When a pair made of Ge incorporated on the Ga sublattice and Fe incorporated on the Ga sublattice in gallium nitride (charge 0, spin 2, about C1 symmetry, nucleus: Ga with 4 N at 1.90 to 2.00 Å, 3.17 Å from the atom with the most spin) is calculated with HSE (remark: the isotropic part lacks core polarization), the smallest-magnitude principal value of the ⁶⁹Ga hyperfine tensor is 7.00 MHz, the intermediate-magnitude principal value of the ⁶⁹Ga hyperfine tensor is 7.91 MHz and the ⁶⁹Ga principal hyperfine coupling constant (largest in magnitude) is 9.11 MHz.
We ran HSE on a pair made of an O interstitial and Hf incorporated on the Ga sublattice in β-gallium oxide (charge 0, spin 1/2, on the Ga site with 6 O at a mean 2.00 Å, about C1 symmetry, nucleus: Ga with 4 O at 1.83 to 1.89 Å, 2.37 Å from the atom with the most spin) (remark: this charge is never the stable one; the isotropic part lacks core polarization) and found that its smallest-magnitude principal value of the ⁶⁹Ga hyperfine tensor is -40.8 MHz, its intermediate-magnitude principal value of the ⁶⁹Ga hyperfine tensor is -41.7 MHz and its ⁶⁹Ga principal hyperfine coupling constant (largest in magnitude) is -44.8 MHz.
When Ga on Al's site next to a vacancy of Al in alpha-Al2O3 in R-3c (charge -2, spin 1/2, about C1 symmetry, nucleus: Ga with 6 O at 1.81 to 2.19 Å, part of the defect, 4.13 Å from the atom with the most spin) is calculated with HSE (remark: the isotropic part lacks core polarization), the smallest-magnitude principal value of the ⁶⁹Ga hyperfine tensor is -1.72 MHz, the intermediate-magnitude principal value of the ⁶⁹Ga hyperfine tensor is -2.55 MHz and the ⁶⁹Ga principal hyperfine coupling constant (largest in magnitude) is -2.71 MHz.
When a pair made of S incorporated on the As sublattice and Ga on the As site in gallium arsenide (charge +1, spin 1, about Cs symmetry, nucleus: Ga with 3 As at 2.43 to 2.47 Å and 1 Ga at 2.52 Å, 2.52 Å from the atom with the most spin, mean of 2 alike) is calculated with HSE (remark: the ground state is unsure; the isotropic part lacks core polarization), the smallest-magnitude principal value of the ⁶⁹Ga hyperfine tensor is 103 MHz, the intermediate-magnitude principal value of the ⁶⁹Ga hyperfine tensor is 104 MHz and the ⁶⁹Ga principal hyperfine coupling constant (largest in magnitude) is 195 MHz.
We ran HSE on a pair made of H at an interstitial site and Mg incorporated on the Ga sublattice in gallium phosphide (charge -1, spin 1/2, about Cs symmetry, nucleus: Ga with 4 P at 2.34 to 2.37 Å and 1 H at 2.61 Å, 3.88 Å from the atom with the most spin, mean of 2 alike) (remark: this charge is never the stable one; the isotropic part lacks core polarization) and found that its smallest-magnitude principal value of the ⁶⁹Ga hyperfine tensor is 139 MHz, its intermediate-magnitude principal value of the ⁶⁹Ga hyperfine tensor is 140 MHz and its ⁶⁹Ga principal hyperfine coupling constant (largest in magnitude) is 145 MHz.
We ran HSE on Ga on Ti's site next to Ga on Ti's site in rutile TiO2 in P42/mnm (charge -1, spin 1/2, about C2 symmetry, nucleus: Ga with 6 O at 1.93 to 2.04 Å, part of the defect, 2.04 Å from the atom with the most spin, mean of 2 alike) (remark: this charge is never the stable one; the isotropic part lacks core polarization) and found that its smallest-magnitude principal value of the ⁶⁹Ga hyperfine tensor is -52.7 MHz, its intermediate-magnitude principal value of the ⁶⁹Ga hyperfine tensor is -53.1 MHz and its ⁶⁹Ga principal hyperfine coupling constant (largest in magnitude) is -55.2 MHz.
We ran HSE on a pair made of O at an interstitial site and Ga incorporated on the Si sublattice in 4H-silicon carbide (4H polytype, charge 0, spin 1/2, on the quasi-cubic site of Si, about Cs symmetry, nucleus: Ga with 3 C at 1.94 to 1.96 Å and 1 O at 2.01 Å, part of the defect, 2.45 Å from the atom with the most spin) (remark: rough, as it's sensitive to the k-mesh; the isotropic part lacks core polarization) and found that its smallest-magnitude principal value of the ⁶⁹Ga hyperfine tensor is -23.9 MHz, its intermediate-magnitude principal value of the ⁶⁹Ga hyperfine tensor is -34.8 MHz and its ⁶⁹Ga principal hyperfine coupling constant (largest in magnitude) is -38.4 MHz.